Simulation summary

SrCrF6 in R-3 was studied in DFT-r2SCAN, where its E_form equals -3.36 eV per atom.
Within DFT-r2SCAN, La2PtH4O2 in Fmmm is found to have an E_form of -1.78 eV per atom.
Within DFT-r2SCAN, ordered MnSe0.5S0.5 in P-6m2 is found to have an E_form of -1.00 eV per atom.
Within r²SCAN+U, Na2FeO4 in Cmcm is found to have an E_form of -1.31 eV per atom. Experimentally, Na2FeO4 (phase not stated) has a formation enthalpy of -251 kcal/mol.
Within DFT-PBE, CdOsP8 in P-1 is found to have an E_form of -0.18 eV per atom.
CuLuSe4Yb2 in Cmc21 was studied in r²SCAN+rVV10, where its E_form equals -1.81 eV per atom.
Within r²SCAN+rVV10, Ca2Cl6Pb in Immm is found to have an E_form of -2.32 eV per atom.
Within r²SCAN+rVV10, LaNi13 in Fm-3c is found to have an E_form of -0.07 eV per atom.
Ni2ScSn in P63/mmc was studied in DFT-r2SCAN, where its E_form equals -0.52 eV per atom.
F6FeV in Fm-3m was studied in r²SCAN+U, where its E_form equals -2.89 eV per atom.
Within DFT-HSE06, Hg2O4Si in I41/a is found to have an E_form of -1.40 eV per atom.
Within DFT-r2SCAN, copper(I) perrhenate (CuReO4) in R3 is found to have an E_form of -1.36 eV per atom.
Within HSE06+D3, Cr3Lu2N10Sc5 in C2 is found to have an E_form of -1.75 eV per atom.
Within DFT-PBE, LiO6Rh2Sb in P312 is found to have an E_form of -1.14 eV per atom.
ZnMoN2 in P63/mmc was studied in DFT-r2SCAN, where its E_form equals -0.41 eV per atom.
F11Hf2NaV in C2/m was studied in r²SCAN+U, where its E_form equals -3.76 eV per atom.
Se3SiTl2 in P-1 was studied in HSEsol, where its E_form equals -0.52 eV per atom.
I4InK2Tl in Fmmm was studied in DFT-r2SCAN, where its E_form equals -1.15 eV per atom.
Within DFT-r2SCAN, Pa3Au in Cccm is found to have an E_form of 0.03 eV per atom.
Within DFT-r2SCAN, MoV in Cmmm is found to have an E_form of -0.10 eV per atom.
CdNi2F7 in P21/c was studied in r²SCAN+U, where its E_form equals -2.16 eV per atom.
SrGeB2Se6 in P32 was studied in DFT-PBEsol, where its E_form equals -0.55 eV per atom.
Within r²SCAN+rVV10, NaAlSi in P4/nmm is found to have an E_form of -0.14 eV per atom.
Within r²SCAN+rVV10, Tl2Ag2TeS in P21/m is found to have an E_form of -0.25 eV per atom.
Within DFT-PBE, BrLu3O4 in Cmcm is found to have an E_form of -3.19 eV per atom.
Within r²SCAN+rVV10, MnN2Th2 in I4/mmm is found to have an E_form of -1.12 eV per atom.
divanadium pentoxide (V2O5) in C2 (treated as non-magnetic) was studied in DFT-r2SCAN, where its E_form equals -2.43 eV per atom. Experiment gives V2O5 (Pmmn) a formation enthalpy of -373 kcal/mol (298 K).
FLa2O4Y in R-3m was studied in DFT-HSE06, where its E_form equals -3.61 eV per atom.
Within r²SCAN+U+rVV10, tungsten(VI) nitride chloride (WNCl3) in P42nm is found to have an E_form of -0.64 eV per atom.
Within r²SCAN+D3, Mg(OH)2·H2O in P1 is found to have an E_form of -1.56 eV per atom.
Within DFT-r2SCAN, RhSbO4 in Pnc2 is found to have an E_form of -1.28 eV per atom.
LaNaO6V2 in P4mm was studied in r²SCAN+U, where its E_form equals -2.83 eV per atom.